CsCl-type ScRu, face: (1 1 0), rich: Ru by r2SCAN meta-GGA → γ_(110) (most stable termination, Ru-rich limit) 1.77 J/m², (110) work function (most stable termination, Ru-rich limit) 3.48 eV